First-principles data

When Cu₄SiP₈ (I4₁/a) is calculated with PBEsol, the formation enthalpy is -0.17 eV atom⁻¹.
When the (302) surface of BaSm2O4 (Pnma) is calculated with r2SCAN, the surface formation energy is 1.03 J/m².
We ran HSEsol on Zn₁₆Si₁₆CSb₃₁ (C2) and found that its formation enthalpy is 0.01 eV atom⁻¹.
We ran the study of adsorption in HSE06 (starting from r2SCAN's structures) on a (0001)-oriented surface of Pt₃Be₂ (P3̄m1) and found that its hydrogen adsorption energy calculated with the HSE06 hybrid functional is -0.47 eV, its ΔE_ads(CO) at the HSE06 level is -1.51 eV and its HSE06 adsorption energy difference E_ads(H) − E_ads(CO) is 1.04 eV.
When Tl₃Cu₂Br₆ (I4/mmm) is calculated with r2SCAN, the ρ is 6.10 g/cm³, the E_compound − E_competing phases is 22 meV/atom, the cohesive energy per atom is 2.71 eV atom⁻¹ and the DOS(E_F) is 0.16 per eV per atom.
We ran r2SCAN on the (101) surface of Tl24MgHg7Br40 (I-4m2) and found that its surface formation energy is 0.12 J/m².
We ran r2SCAN+rVV10 on a (221)-oriented surface of B2 ScRh and found that its surface formation energy is 2.28 J/m².
When ScHf₅N₆ (R3̄m) is calculated with r2SCAN, the net spin moment is 0.00 Bohr magnetons per atom.
We ran r2SCAN on spinel Mg₂GeO₄ and found that its energy separation to the next conduction band at the CBM is 1.48 eV, its closest approach in energy of the top valence band to the next lower band around the VBM is 0.00 eV, its effective hole mass m_h* along the direction of smallest mass is 2.53 m₀, its maximum eigenvalue of the hole effective-mass tensor is 2.53 m₀, its depth of the highest opposite-spin valence state below the valence band maximum is 0.00 eV and its vertical energy spacing from the valence band edge to the next band below is 0.00 eV.
We ran RPBE on a (110)-oriented surface of Sc₄TiCo₅ (P4/mmm) (remark: on (110), next to Co and Sc) and found that its dissociative chemisorption energy of CH₄ with fragments on neighbouring sites at the RPBE level is -0.45 eV.
When BaY₄O₆ (Cmcm) is calculated with r2SCAN, the mean atomic volume is 15.1 Å^3/atom.
When Li₂SnTeO₆ (Pnn2) is calculated with the Bethe-Salpeter equation (on r2SCAN's bands), the BSE binding energy of the lowest singlet exciton is 0.590 eV, the splitting between the lowest singlet and the first non-dark singlet is 225 meV and the exciton singlet–triplet splitting is 207.4 meV.
We ran r2SCAN on SrEr2O4 (Pnma) and found that its clamped-ion permittivity ε_∞ computed with the r2SCAN functional is 3.84.
When a (201)-oriented surface of Y₂Zr₂N₃ (C2/m) is calculated with PBEsol, the workfunction is 3.13 eV.
We ran r2SCAN on a (001)-oriented surface of Zr₂TcAl (P4/mmm) and found that its H adsorption energy (r2SCAN) is -0.70 eV.
When Cu₂ZnIn₂S₅ (Cm) is calculated with r2SCAN+rVV10, the minimum swap energy ΔE_swap over pairs of unlike atoms is 0.02 eV.
We ran r2SCAN+U+rVV10 on NiGeTeO₆ (P4₂nm) and found that its average surface energy γ_avg of the Wulff particle is 1.68 J/m² and its equilibrium crystal shape (ECS) flatness is 1.
We ran r2SCAN on Zr₂IrAl₃ (P6₃/mmc) and found that its shear modulus G is 97 GPa and its modulus of elasticity is 240 GPa.
When CdBeTe₂ (I4̄2d) is calculated with DD-RSH-CAM with spin-orbit coupling, the calculated lowest direct band-to-band transition energy minus band gap in DD-RSH-CAM is 0.02 eV.
We ran G0W0 with spin-orbit coupling on Mg₃ZnTe₄ (P4̄m2) and found that its calculated VBM–CBM gap is 3.22 eV.
When Pm3Si5 (Fdd2) is calculated with r2SCAN, the formation enthalpy is -0.74 eV atom⁻¹.
When Mn₄Fe₂Ga₃ (I4/mmm) is calculated with r2SCAN, the K_0 is 107 GPa.
When K₂ZnS₂ (Ibam) is calculated with the study of doping limits (r2SCAN, against HSE06's band edges), the E_C − E_F at the n-type doping limit is 0.68 eV, the p-type doping limit above the VBM is 0.11 eV and the larger of the n-type and p-type doping limits is 0.68 eV.
We ran derived from HSE06, and from the study of a defect (r2SCAN+rVV10, against HSE06's band edges, with one trapped carrier's self-interaction removed) on substitutional Na on the Sr site in Sr₃Ge₂Se₇ (P2₁/c) and found that its depth of the dopant acceptor level from the nearest band edge is 0.62 eV.